| compound | case | theory | remark | result |
|---|---|---|---|---|
| Si | F<sub>i</sub>-As<sub>Si</sub> associate, ground-state structure at each charge state q | HSE06 | - | P<sub>min</sub> (q = 0), lowest principal value of the elastic dipole tensor P<sub>ij</sub> (P > 0 for expansion) 5.7 eV; second-largest principal component of the elastic dipole tensor for charge state 0 (positive if the defect expands the lattice) 6.0 eV; largest eigenvalue of the defect force-dipole tensor at charge 0 (positive when the defect expands the lattice) 6.0 eV |
| α-quartz SiO<sub>2</sub>(0001) surface with a geminal silanol density of 9.7 nm⁻² | ordered monolayer of the aminosilane C16H37NSi (O-H* + R-SiMe2(NMe2) → O-SiMe2R* + HNMe2, R = dodecyl), grafting density 3.25 molecules/nm², 2 per simulation cell | rev-vdW-DF2 | not checked against measurements | grafting energy per molecule from the vapour onto the ungrafted surface (favourable when negative) -0.98 eV; area-normalised energy of reaction between the uncoated substrate and the vapour (negative when exothermic) -3.2 eV/nm² |
| oxygen vacancy in amorphous InGaZnO<sub>4</sub> | model 5 (168 atoms/cell) | HSE06 + transition-state theory with r2SCAN prefactors | a learned potential made the glass; not checked against measurements; corrected for the glass's own relaxation | effective activation energy of defect diffusion, charge state +2, 100 to 400 °C 1.18 eV; log10 of the Arrhenius prefactor of the diffusivity in cm²/s for charge +2 between 100 and 400 °C -1.6 |
| the reaction Al(CH3)Br* → AlBr* + CH3* on Mo(110) | - | harmonic transition-state theory on optB88-vdW//rev-vdW-DF2 | the same calculation in rev-vdW-DF2 missed its lab check on barriers; the barrier may be far too high, as the path may not begin at the reactant's lowest pose; no saddle, as the path falls straight to the products | log10 of the site-normalized backward rate constant in s⁻¹ at unit coverages, 300 °C 6.9 |
| bare Ru(0001) surface | (cyclopentadienyl)tris(dimethylamido)hafnium adsorbed on a full inhibitor layer of acetylacetone (enol) (bound by Hacac → C5H7O2* + ½ H2; 2.5 per nm²), A = 1.57 nm² per cell | rev-vdW-DF2//r2SCAN+rVV10 | not checked against measurements | molecular adsorption energy (negative if bound) -0.87 eV |
| unsupported 8-cation-layer HfO<sub>2</sub> (011) slab cleaved from the monoclinic P21/c phase | 3 O_ads (peroxide)/37 Å² on each face | r2SCAN+rVV10 | not checked against measurements | average net cation charge from Bader analysis in cation layer 7, counted from the termination with the higher vacuum level 2.63 e; average net cation charge from Bader analysis in cation layer 8, counted from the termination with the higher vacuum level 2.61 e |
| organosilicate glass (SiCOH) with CH3/Si = 1 (Si<sub>22</sub>C<sub>22</sub>O<sub>33</sub>H<sub>66</sub> model) | reaction Si-CH3 + H2 → Si-H + CH4 of one molecule with one Si-CH3 bond, reactant complex at a single typical site: bond length 1.84 Å, Si under attack with 3 O and 1 C neighbors, departing C with 3 H and 1 Si neighbors at 111°, 111° and 111° to the bond | r2SCAN+rVV10 | the glass is a bond-switching model | q<sub>Bader</sub>(attacked Si) 3.16 e; QTAIM charge of the leaving C atom -0.73 e; Bader charge q of the attacking H from the incoming molecule -0.02 e; Bader charge q(H) of the transferred atom 0.02 e |